Computed values

rev-vdW-DF2 run on an adlayer of CH3 on Al-terminated D023-ZrAl3(110), 1.47 nm² cell (remark: not checked against measurements; the surface itself rearranges; at best metastable in rev-vdW-DF2) finished: average E_ads at 10.9 adsorbates/nm², negative for exothermic adsorption = -1.79 eV
optB88-vdW//rev-vdW-DF2 run on an adlayer of dmbd on Al/Ru-terminated RuAl(110), 1.77 nm² cell, dmbd: 2,3-dimethylbutadiene (remark: not checked against measurements) finished: average E_ads at 0.6 adsorbates/nm², negative for exothermic adsorption = -2.18 eV, average E_ads at 1.1 adsorbates/nm², negative for exothermic adsorption = -2.19 eV, average E_ads at 1.7 adsorbates/nm², negative for exothermic adsorption = -2.09 eV, average E_ads at 2.3 adsorbates/nm², negative for exothermic adsorption = -2.08 eV, average E_ads at 3.9 adsorbates/nm², negative for exothermic adsorption = -0.88 eV
rev-vdW-DF2 run on adlayer of CH₃ on the Al termination of Ni₂Al₃(101̄1), simulation cell of 1.21 nm² in the surface plane (remark: not checked against measurements) finished: average E_ads at 0.8 adsorbates/nm², negative for exothermic adsorption = -2.63 eV, average E_ads at 4.1 adsorbates/nm², negative for exothermic adsorption = -2.56 eV, average E_ads at 5.8 adsorbates/nm², negative for exothermic adsorption = -2.45 eV, average E_ads at 8.3 adsorbates/nm², negative for exothermic adsorption = -2.33 eV, average E_ads at 9.1 adsorbates/nm², negative for exothermic adsorption = -2.16 eV, average E_ads at 9.9 adsorbates/nm², negative for exothermic adsorption = -2.03 eV
rev-vdW-DF2 run on adlayer of cod on Al/Cu-terminated η2-CuAl(001) (axes b < c < a), 1.23 nm² cell, cod: 1,5-cyclooctadiene (remark: not checked against measurements; a forced packing, past saturation) finished: average E_ads at 4.1 adsorbates/nm², negative for exothermic adsorption = -0.27 eV